Sn3Ge3SeS3Te2 [No. 8] by r2SCAN (remark: doubtful: it includes the strain energy of another functional's geometry) => E_mix (ref. Sn3Ge3Se4Te2 and Sn3Ge3S4Te2, both Cm) 5.481 meV atom⁻¹